Calculated properties

With DFT (r2SCAN), we obtain for W3VS7Te in P3m1 a net magnetic moment μ of 0.08 μ_B/atom.

Calculations on Pt2FeGe in Fm-3m with EV93 yield a net magnetic moment μ of 0.81 μ_B/atom.

Calculations on H4MnNBr3 in P6_3 with DFT-PBEsol (remark: not the ground state) yield a net magnetic moment μ of 0.56 μ_B/atom.

Calculations on Fe3VTa2 in R-3m (biaxially strained by +4.5% in the (0001) plane) with DFT (LDA) yield a net magnetic moment μ of 0.00 μ_B/atom.

With hybrid DFT (HSE06), we obtain for FeIr6Cu in P4/mmm (-3.6% uniaxial strain along [110]) a net magnetic moment μ of 0.75 μ_B/atom.

Calculations on NiMnTe2O8 in P-3m1 (fixed MnNiSe2O8 cell) with mTASK yield a net magnetic moment μ of 0.58 μ_B/atom.

With rev-vdW-DF2, we obtain for Pt3MnO8 in R-3m a net magnetic moment μ of 0.25 μ_B/atom.

Calculations on PdMn3Ti4 in P4/mmm with TASK (remark: doubtful) yield a net magnetic moment μ of 0.41 μ_B/atom.

Calculations on FrMnP in P4/nmm with DFT-PBEsol yield a net magnetic moment μ of 0.00 μ_B/atom.

Calculations on manganese dioxide in Pnnm with DFT (LDA) yield a net magnetic moment μ of 0.00 μ_B/atom.

Calculations on PtIrBaO6 in P312 (+1% biaxial strain in (0001), no Poisson relaxation) with hybrid DFT (HSE06) yield a net magnetic moment μ of 0.33 μ_B/atom.

Calculations on MnPd2Co3 in C2/m with HISS yield a net magnetic moment μ of 1.85 μ_B/atom.

With hybrid DFT (HSE06), we obtain for Sn2HfFeMn in I-4m2 a net magnetic moment μ of 1.25 μ_B/atom.

Calculations on VMnKF6 in P312 with rev-vdW-DF2+U yield a net magnetic moment μ of 0.78 μ_B/atom.

With DFT-PBEsol, we obtain for Y2CoAuO6 in R-3 a net magnetic moment μ of 0.20 μ_B/atom.

Calculations on Ni2AgCu5 in C2/m (+2% uniaxial strain along [001]) with DFT (r2SCAN) yield a net magnetic moment μ of 0.09 μ_B/atom.